Computed values

Q: What does HSE06 give for P21/c ZrO2 with 6.25% of the cations replaced by Ge (zero pressure, one Zr30Ge2O64 SQS) (remark: not checked against measurements)?
A: The calculated E_gap (counting any defect levels) is 5.28 eV.

Q: What does harmonic transition-state theory on optB88-vdW//rev-vdW-DF2 give for the reaction Ru(PhEt)(chd)* → Ru(cyclo[CH2CHCHCHCHCH])(PhEt)* + H* on Ru(0001) precovered with 1.3 PhEt per nm² (1.59 nm² cell, PhEt: ethylbenzene, chd: 1,3-cyclohexadiene) (remark: the same calculation in rev-vdW-DF2 missed its lab check on clean surfaces' barriers; may be too fast, as any rise to the separated fragments isn't counted)?
A: The log10(kf/s⁻¹) at 200 °C is 6.9, the log10(kf/s⁻¹) at 300 °C is 7.9 and the log10(kf/s⁻¹) at 400 °C is 8.7.

Task: estimate the BEEF-vdW on rev-vdW-DF2 geometries result for an ordered monolayer of the alkene C14H12 (Si-H* + R-CH=CH2 → Si-CH2CH2R*, R = biphenyl-4-yl) on (111) face of Si with one Si–H bond per top-layer atom (molecular coverage 5.21 nm⁻², 2 per periodic cell) (remark: not checked against measurements).
Answer: average reaction energy per adsorbate (uncoated surface and gas as reference, negative = favourable) -0.92 eV

Q: What does ωB97X-D3(BJ) give for gaseous VO(OMe) (name: methoxooxovanadium)?
A: The ZPE is 1.202 eV, the ω_min (harmonic) is 36 cm^-1 and the highest harmonic frequency ω_max is 3079 cm^-1.